Crystal & System & Method & Remark & Result \\
\hline
ZrCl4 on clean Cu(111) & adsorbed without dissociation, 1.14/nm² & r2SCAN+rVV10 & - & net Bader charge on the adsorbate -0.43 e; work function change on adsorption 0.06 eV \\
MoCl2 adsorbed on N-precovered Mo(110) with 7.1 N atoms per nm² & 1.12 nm² surface supercell & rev-vdW-DF2 & the layer rearranges into a higher form than its reference, and a lower one may exist & net Bader charge on the adsorbate 0.16 e; work function change on adsorption 0.27 eV; highest harmonic wavenumber of the adsorbate 387 cm-1 \\
NMe3 adsorbed on Ru(0001), with a full layer of H in fcc hollows & adsorbed without dissociation, 0.99/nm² & r2SCAN+rVV10 & - & net Bader charge on the adsorbate 0.09 e; work function change on adsorption -0.79 eV \\
adsorbed CH4 on alpha-quartz SiO2(0001), 9.7 geminal SiOH/nm² & adsorbed without dissociation, 0.70/nm² & r2SCAN+rVV10 & - & net Bader charge on the adsorbate 0.00 e; vacuum level shift on adsorption -0.05 eV \\
W(NtBu)2(NMe2)2 adsorbed on hydroxylated anatase TiO2(001), with 4.7 terminal OH per nm² & coverage 0.39 per nm², intact & r2SCAN+rVV10 & the real surface's reconstruction is left out & net Bader charge on the adsorbate 0.28 e; vacuum level shift on adsorption -0.72 eV \\
IrH(PF3)4 adsorbed on Ir(111) precovered with 5.6 CO per nm² & 1.61 nm² cell & rev-vdW-DF2 & an adsorbed state may be short-lived & net Bader charge on the adsorbate -0.03 e; work function change on adsorption -0.20 eV; highest harmonic wavenumber of the adsorbate 2075 cm-1 \\
CHCCH* on Ni/Si-terminated NiSi(111) with Si* preadsorbed at 10.4 nm⁻² & 1.16 nm² surface supercell & rev-vdW-DF2 & the surface itself rearranges & net Bader charge on the adsorbate -2.48 e; work function change on adsorption -0.36 eV; highest harmonic wavenumber of the adsorbate 2976 cm-1 \\
C2 on the Al-terminated (110) surface of Al3Ti & - & rev-vdW-DF2 & - & net Bader charge on the adsorbate -2.99 e; work function change on adsorption (one adsorbate per 1.4 nm²) 0.10 eV; highest harmonic wavenumber of the adsorbate 1147 cm-1 \\